compound, theory, E_onset (α = 10 μm⁻¹) [eV], reflectivity at 589 nm [%], optical constant n at 589 nm, k (589 nm), optical constant n at 193 nm, k (193 nm), lab value
rock-salt magnesium oxide, HSE06, 7.062, 6.004, 1.649, 0.000, 1.883, 0.002, "refractive index 1.735 (periclase, at 589 nm)"